Simulation summary

Al2Ge2O7 in Fd-3m
functional: TPSS
remark: doubtful: it includes the strain energy of another functional's geometry
formation energy: -1.99 eV per atom

HfPt2Si2 in I4/mmm, (100)-oriented surface, t_film = 3.9 Å
functional: TASK
density of states within about 0.2 eV of the Fermi level: 0.294 states/eV per atom

VRu2Ga in Fm-3m, Ru-site Mn (Mn_Ru), substituted fraction x = 1/16
functional: r²SCAN+rVV10
density of states within about 0.4 eV of the Fermi level: 0.240 states/eV per atom

BaGeO3 in P212121, (100) surface, 9.1 Å film
functional: DFT (PBEsol)
calculated smallest direct gap: 3.647 eV

NaLiTe in Pnma
functional: GAM
formation energy: -0.73 eV per atom

Mn3Pd4Zn in I4/mmm, neutral Mn-site vacancy (VMn) (next to 4 Mn and 8 Pd), periodic cell with 32 atoms
functional: DFT (r2SCAN)
density of states within about 0.4 eV of the Fermi level: 0.286 states/eV per atom
spin polarisation near the Fermi level: -1.66 %
net spin moment of the cell: 4.64 μB
largest spin moment on one atom: 4.270 μB

MgAl10O16 in R3m
functional: DFT (r2SCAN)
lattice constant a: 5.657 Å
lattice constant c: 27.09 Å

ScTl2InBr6 in R3, Br-site S (SBr) (site 2 of 2), substituted fraction x = 1/18
functional: BEEF-vdW
net spin moment of the cell: 1 μB
largest spin moment on one atom: 0.301 μB

RbGeVCl6 in P312, (11-20) surface, 13.0 Å film
functional: DFT (PBEsol)
electron affinity: 4.96 eV

CaPb2SnS4 in P2/m
functional: DFT (PBEsol)
formation energy: -0.93 eV per atom

Cr3MnO8 in Cm
functional: PET-OMat-S (machine-learned potential)
shear modulus (Hill average): 50.64 GPa
Young's modulus (Hill average): 134.6 GPa
Poisson's ratio (Hill average): 0.329
longitudinal speed of sound in a polycrystal: 6.987 km/s
transverse speed of sound in a polycrystal: 3.530 km/s
elastic Debye temperature: 521.4 K

Pt6NiZn2 in Fmmm
functional: DFT (PBEsol)
remark: without LO-TO splitting
highest zone-center phonon frequency: 237 cm⁻¹

copper(II) molybdate-III in P-1, Cu-site As (AsCu), substituted fraction x = 1/4
functional: DFT (PBEsol)
remark: not the ground state
density of states within about 0.4 eV of the Fermi level: 0.286 states/eV per atom
spin polarisation near the Fermi level: -61.16 %
net spin moment of the cell: 2 μB
largest spin moment on one atom: 0.491 μB

RuN2 in Pnnm, (001) surface, 6.7 Å film
functional: WC
density of states within about 0.2 eV of the Fermi level: 0.407 states/eV per atom

Cu4ZnAl3 in Pmma
functional: r²SCAN-L
density of states within about 0.4 eV of the Fermi level: 0.201 states/eV per atom

BeP2 in C2/c, Ir substituting for P (site 1 of 5), 1 in 16
functional: DFT (PBEsol)
substitution energy: 1.65 eV